First-principles data

Q: What does GGA-PBEsol give for Ru (under an applied pressure of 4 GPa)?
A: The electronic density of states near the Fermi level (within about 0.2 eV) is 0.752 states/eV per atom, the mean Fermi velocity ⟨vF⟩ is 7.105 10⁵ m/s and the Tm is 2826 K.
Measurements on Ru (hexagonal, P63/mmc) at ambient pressure find a melting point of 2334 °C.